We ran optB88-vdW//r²SCAN+rVV10 on the reaction O-[C3H9Si]* + ZrCl4 → O-ZrCl3* + [C3H9Si]Cl at a full inhibitor layer of (dimethylamino)trimethylsilane (bound by SiMe3(NMe2) + H* → SiC3H9* + C2H7N; 2.8 per nm²), less one molecule per cell, on a-SiO2 slab with 4.1 surface OH per nm² (supercell area of 1.45 nm²) (remark: not checked against measurements; one patch of a glass that a learned potential made; the slab has a lower form) and found that its energy of the transition state with respect to the separated reactants is 0.68 eV, its surface reaction barrier starting from the adsorbed state is 1.67 eV, its energy change of reaction from isolated reactants to adsorbed products is -0.73 eV and its ΔE_rxn (separated reactants → separated products) is -0.05 eV.

We ran HSE06-D3(BJ)//r²SCAN+rVV10 on the reaction O-H* + HfCl4 → O-HfCl3* + HCl at a full inhibitor layer of bis(dimethylamino)dimethylsilane (bound by SiMe2(NMe2)2 + H* → SiC4H12N* + C2H7N; 2.0 per nm²) on β-Si3N4(0001) with surface group densities of 6.0 nm⁻² (OH) and 6.0 nm⁻² (NH) (supercell area of 1.50 nm²) (remark: not checked against measurements; the slab has a lower form) and found that its energy of the transition state with respect to the separated reactants is 0.50 eV, its surface reaction barrier starting from the adsorbed state is 1.38 eV, its shift of the transition-state energy by the inhibitor, inhibited less uninhibited surface, each at its best site is 0.47 eV, its energy change of reaction from isolated reactants to adsorbed products is 0.41 eV and its ΔE_rxn (separated reactants → separated products) is 0.46 eV.